Calculated properties

r2SCAN+rVV10 predicts that an SnS-type monolayer of PbSnTe2 (Sn and Te above, Pb and Te below) (relaxed from a polar start) (remark: not checked against measurements) has an effective charge per metal atom averaged over the polar displacement of 6.2 e. LC-ωPBE-D3(BJ)/SMD//B3LYP-D4 with no outer waters gives the binding of C6H5NO2 to [Ge(OH)4] in water to give [Ge(C6H4NO2)(OH)3(H2O)] (ligand, in any protonation state: picolinate) (remark: not checked against measurements, and ωB97M-V/SMD's mean absolute error on binding constants is 9.3 log units) a logarithm of the equilibrium constant (log_10 K) at 25 °C of -2.7.